According to r2SCAN+SOC, trigonal O6 Ru1 Te1 Tl1 (space group P312) has an orbital moment of Ru with magnetisation in the [−0.02 0 1] direction of -0.018 μ_B, an orbital moment of O with magnetisation in the [−0.02 0 1] direction of 0.004 μ_B, an orbital moment of Ru with magnetisation in the [1 0 0.02] direction of -0.009 μ_B and an orbital moment of O with magnetisation in the [1 0 0.02] direction of 0.003 μ_B. At the DFT (r2SCAN) level, wurtzite-stannite copper cadmium germanium sulfide (space group Pmn2_1) shows an upper bound on the ideal switching field of 44.7 MV/cm. At the r2SCAN shifted to the HSE06 gap level, rhombohedral Ba3MgIrO6 (barium magnesium iridium oxide) (space group R-3c) shows a linear absorption coefficient (direct transitions, 589 nm) of 15 per μm. At the r2SCAN with HSE06 band edges level, a sulfur dopant on an oxygen site (S_O) in triclinic tungsten(VI) oxide (crystallographic site 2i, (x, y, z) = (0.22, 0.03, 1.01)) shows a number of singly occupied orbitals in the +3 charge state of 1, a number of singly occupied orbitals in the +2 charge state of 0.00 and a number of singly occupied orbitals in the 0 charge state of 0.00. At the r2SCAN+rVV10 level, the 197Au Mössbauer effect in monoclinic Au1 Cl2 I2 Tl1 (space group C2/c) shows an Au quadrupole splitting of -0.93 mm/s, a principal EFG component Vzz at the Au site of -7.98 ×10²¹ V/m² and an EFG asymmetry (Au) of 0.81. At the DFT (r2SCAN) level, tetragonal Ca2AuZn4Ge3 (calcium gold zinc germanide) (space group P-4m2) shows a principal EFG component Vzz at the Au site of -15.2 ×10²¹ V/m² and an EFG asymmetry (Au) of 0.00. At the DFT (r2SCAN) level, AmPt (space group Cmcm) shows a principal EFG component Vzz at the Pt site of 15.8 ×10²¹ V/m² and an EFG asymmetry (Pt) of 0.01. According to r2SCAN+SOC, tetragonal CoNi2InN (cobalt nickel indium nitride) (space group P4/mmm) has an orbital moment per Co atom (M ∥ a) of 0.036 μ_B.